Relaxed structures from a DFT study of cleavage through a sheet of interstitial B in the (111) plane of Rh (Fm-3m); 4.0 B per nm² or 1 per 4 primitive cells of the plane, neutral cell, cut between atomic planes 2.19 Å apart

They can include metastable forms, forms that only their symmetry keeps from distorting, and reference structures, such as a clean host or a free molecule. Many lattices were held, and may come from another functional. Learned potentials proposed many of the starting structures, and made any amorphous part.

A slab (1 B and 28 Rh atoms), relaxed in r2SCAN with the first 4 atoms held:
29
Lattice="5.3743 0 0 2.6871 4.6543 0 0 0 25.7" pbc="T T F"
Rh 1.344 0.776 12.832
Rh 4.031 0.776 12.832
Rh 2.687 3.103 12.832
Rh 5.375 3.103 12.832
Rh 1.342 0.775 6.299
Rh 4.033 0.775 6.299
Rh 2.687 3.105 6.299
Rh 5.375 3.103 6.306
Rh 2.687 1.551 8.44
Rh 5.375 1.552 8.444
Rh 4.032 3.878 8.444
Rh 6.717 3.878 8.444
Rh 0 0 10.622
Rh 2.687 0.001 10.625
Rh 1.345 2.326 10.625
Rh 4.03 2.326 10.625
Rh 2.687 1.551 15.049
Rh 5.375 1.558 15.028
Rh 4.037 3.875 15.028
Rh 6.713 3.875 15.028
Rh 0 0 17.164
Rh 4.034 2.329 17.225
Rh 6.716 2.329 17.225
Rh 5.375 4.651 17.225
Rh 1.299 0.75 19.447
Rh 4.076 0.75 19.447
Rh 5.375 3.103 19.375
Rh 2.687 3.154 19.447
B 2.687 1.551 20.596

A slab (1 B and 28 Rh atoms), relaxed in r2SCAN with the first 4 atoms held:
29
Lattice="5.3743 0 0 2.6871 4.6543 0 0 0 25.7" pbc="T T F"
Rh 1.344 0.775 12.832
Rh 4.031 0.775 12.832
Rh 2.687 3.102 12.832
Rh 5.374 3.102 12.832
Rh 1.344 0.774 6.297
Rh 4.031 0.775 6.294
Rh 2.688 3.103 6.297
Rh 5.373 3.103 6.297
Rh 2.687 1.551 8.441
Rh 5.375 1.551 8.441
Rh 4.031 3.878 8.449
Rh 6.718 3.878 8.441
Rh 2.688 0 10.623
Rh 5.374 0 10.623
Rh 1.344 2.327 10.62
Rh 4.031 2.326 10.623
Rh 2.67 1.561 15.035
Rh 5.391 1.561 15.035
Rh 4.031 3.878 15.022
Rh 6.718 3.858 15.035
Rh 2.734 0.027 17.183
Rh 5.328 0.027 17.183
Rh 4.031 2.273 17.183
Rh 1.344 2.327 17.388
B 4.031 3.878 18.486
Rh 4.031 0.775 19.431
Rh 1.344 0.837 19.68
Rh 2.634 3.072 19.68
Rh 5.427 3.072 19.68

A slab (1 B and 28 Rh atoms), relaxed in r2SCAN with the first 4 atoms held:
29
Lattice="5.3743 0 0 2.6871 4.6543 0 0 0 25.7" pbc="T T F"
Rh 1.344 0.776 12.832
Rh 4.032 0.776 12.832
Rh 2.688 3.103 12.832
Rh 5.375 3.103 12.832
Rh 1.345 0.776 6.301
Rh 4.031 0.776 6.301
Rh 2.688 3.102 6.301
Rh 5.375 3.103 6.298
Rh 5.375 1.554 8.441
Rh 4.033 3.878 8.441
Rh 6.717 3.878 8.441
Rh 2.688 1.552 8.45
Rh 0.001 0 10.618
Rh 2.688 0 10.625
Rh 1.345 2.327 10.625
Rh 4.031 2.327 10.625
Rh 5.375 1.544 15.028
Rh 4.025 3.883 15.028
Rh 6.726 3.883 15.028
Rh 2.688 1.552 15.053
Rh 0.001 0 17.231
Rh 4.042 2.333 17.213
Rh 6.708 2.333 17.213
Rh 5.375 4.642 17.213
Rh 1.397 0.806 19.436
Rh 3.979 0.806 19.436
Rh 2.688 3.042 19.436
Rh 5.375 3.103 19.351
B 0.001 0 20.556

A periodic cell of the crystal with a sheet of the guest (Rh28B), relaxed in r2SCAN:
{"group": "R-3m", "cell": {"a": 5.374, "c": 46.827}, "sites": [["B", "3a", 0, 0, 0], ["Rh", "3b", 0, 0, 0.5], ["Rh", "6c", 0, 0, 0.0732], ["Rh", "6c", 0, 0, 0.2136], ["Rh", "6c", 0, 0, 0.358], ["Rh", "9d", 0, 0.5, 0.5], ["Rh", "18h", 0.0001, 0.5001, 0.2136], ["Rh", "18h", 0.0027, 0.5014, 0.0728], ["Rh", "18h", 0.0134, 0.5067, 0.3595]]}
